DFT results

Calculations on a surface S atom (bonded to H and Zn, and to In of the adsorbate; donating an H bond to S; 0.1 Å below the adsorbate-free surface's top heavy atom; one of 2 alike) beside the adsorbed product of the step S-H* + InMe3 → S-InMe2* + CH4 on zinc-blende ZnS(110) with one H2S per outermost Zn, two thirds intact and one third as SH + H (coverage 0.82 per nm²) with r²SCAN+rVV10 (remark: the surface is metastable, as it has a lower form; the product may have lower forms) yield a bonded S–H distance of 1.36 Å, a bonded S–Zn distance of 2.32 Å, a S–In(ads) bond length of 2.62 Å and a H···S distance of the donated hydrogen bond of 2.40 Å.